First-principles data

| formula | symmetry | system | method | result |
|---|---|---|---|---|
| Zr2AlC MAX phase | P63/mmc, no. 194 | [0001] axis strained uniaxially by +0.5% | r2SCAN | atomic volume 17 A^3/atom |
| MnSiN2 | Pna21 | - | revPBE | maximum site-projected spin moment 4.079 μ_B |
| Ta2WPtSi4 | Pm | -0.75% uniaxial strain along [010] | PBE | lattice constant a 4.753 angstrom; b lattice parameter 4.150 angstrom; c-axis lattice parameter 6.232 angstrom; theoretical density 11.67 g/cm3; mean nearest-neighbour (NN) spacing 2.503 angstrom; minimum distance from W to its nearest neighbors 2.462 angstrom |
| HfTi3O8 | C2/m | +1% biaxial strain in the (100) plane | PBEsol | lattice constant a 9.150 angstrom; b lattice parameter 6.088 angstrom; c-axis lattice parameter 4.700 angstrom; theoretical density 5.709 g/cm3; mean nearest-neighbour (NN) spacing 1.967 angstrom; minimum distance from Ti to its nearest neighbors 1.946 angstrom |